When orthorhombic VNiSi (Pnma) is calculated with BEEF-vdW (remark: doubtful: it includes the strain energy of another functional's geometry), the formation energy is -0.55 eV/atom.
When the (010) monoclinic Na2Cu2ZrS4 surface (C2/m) (5.5 Å thick film) is calculated with GGA-PBEsol, the ionization energy is 3.75 eV.
We ran BLYP on a Re dopant on a Fe site (Re_Fe) (6-fold site) in tetragonal Fe3O4 (triiron tetraoxide) (I41/amd) (substituted fraction x = 1/12) (remark: doubtful) and found that its density of states within about 0.4 eV of the Fermi level is 0.749 states/eV per atom, its spin polarisation near the Fermi level is -64.68 %, its net spin moment of the cell is 46.99 μB and its largest spin moment on one atom is 3.889 μB.
We ran GGA-PBEsol on tetragonal Rb2PdH4 (I4/mmm) (remark: without LO-TO splitting) and found that its highest zone-center phonon frequency is 1865 cm-1.
When the (110) tetragonal Mg5In4Al surface (P4/mmm) (6.8 Å thick film) is calculated with HSE, the density of states within about 0.2 eV of the Fermi level is 0.402 states/eV per atom.
We ran SCAN+rVV10 on SrMg5Ni2 (C2/m) and found that its density of states within about 0.4 eV of the Fermi level is 0.532 states/eV per atom.
We ran HSE on monoclinic BAl4PSb4 (Cm) (remark: doubtful) and found that its calculated band gap is 0.34 eV.
We ran HSEsol on the (110) tetragonal WFe2Al surface (P4/mmm) (8.1 Å thick film) (remark: doubtful: it includes the strain energy of another functional's geometry) and found that its surface energy is 2.90 J/m2.
When Ca4SeTe3 (Cmmm) is calculated with r2SCAN+rVV10, the calculated widest gap near the Fermi level is 1.863 eV and the calculated gap between filled and empty levels is 1.863 eV.
When tetragonal Y3AuZn2 (P4/mmm) is calculated with GGA-PBEsol, the volume is 21.9 Å³/atom.
We ran r2SCAN+rVV10 on an O dopant on a N site (O_N) (6-fold site) in orthorhombic Ca3NbN3 (Cmcm) (substituted fraction x = 1/12) (remark: doubtful: the cell isn't fully relaxed) and found that its net spin moment of the cell is 0.704 μB and its largest spin moment on one atom is 0.051 μB.
We ran HSE on the (010) orthorhombic Rh6CuAl5 surface (Cmmm) (6.3 Å thick film) and found that its calculated band gap is 0.00 eV.